| formula | space group | case | method | remark | result |
|---|---|---|---|---|---|
| diamond (carbon) | - | point defect In_C, charge +1, spin 1, about C3v symmetry, nucleus: In with 12 C at 1.88 to 2.59 Å, part of the defect, 1.93 Å from the atom with the most spin | DD-PBE0 on HSE06 geometries | - | quadrupolar coupling constant CQ of ¹¹⁵In -733 MHz; Voronoi spin population of the atom 0.147 electrons |
| IGZO (InGaZnO4) | P2/m, #10 | Tc on the Ga site, Ga and Zn ordered in rows, charge +1, spin 3/2, about Cs symmetry, nucleus: In with 6 O at 2.15 to 2.32 Å, 3.72 Å from the atom with the most spin | DD-PBE0 on HSE06 geometries | - | quadrupolar coupling constant CQ of ¹¹⁵In 234 MHz; Voronoi spin population of the atom 0.004 electrons |
| bixbyite indium sesquioxide | - | (Mg_In–Zn_In) defect complex, charge -1, spin 1/2, on the In site with 6 O at a mean 2.18 Å and the In site with 6 O at a mean 2.19 Å, about C1 symmetry, nucleus: In with 6 O at 2.13 to 2.25 Å, 4.8 Å from the atom with the most spin | DD-PBE0 on HSE06 geometries | this charge is never the stable one; the sign means little, as η is near 1 | quadrupolar coupling constant CQ of ¹¹⁵In 103 MHz |
| wurtzite GaN | P63mc | In on Ga's site next to a vacancy of Ga, charge -2, spin 1/2, about Cs symmetry, nucleus: In with 4 N at 2.07 to 2.17 Å, part of the defect, 2.07 Å from the atom with the most spin | HSE06 | - | quadrupolar coupling constant CQ of ¹¹⁵In 205 MHz; EFG asymmetry (Vxx − Vyy)/Vzz 0.02; Voronoi spin population of the atom -0.005 electrons; s-projected spin magnetization within the atom's PAW sphere -0.006 electrons; integrated p spin density inside the atomic PAW sphere -0.010 electrons; d-projected spin magnetization within the atom's PAW sphere 0.007 electrons |
| monoclinic hafnium dioxide | - | (In_Hf–Sc_Hf) defect complex, charge -1, spin 1/2, about C1 symmetry, nucleus: In with 7 O at 2.10 to 2.40 Å, part of the defect, 2.4 Å from the atom with the most spin | r2SCAN on HSE06 geometries | a lower, rearranged state exists | quadrupolar coupling constant CQ of ¹¹⁵In 144 MHz; Voronoi spin population of the atom 0.001 electrons |
| rutile tin(IV) oxide | - | (In_Sn–Sb_Sn) defect complex, charge +1, spin 1/2, about Cs symmetry, nucleus: In with 6 O at 2.10 to 2.28 Å, part of the defect, 2.28 Å from the atom with the most spin | DD-PBE0 on HSE06 geometries | - | quadrupolar coupling constant CQ of ¹¹⁵In 214 MHz; Voronoi spin population of the atom -0.004 electrons |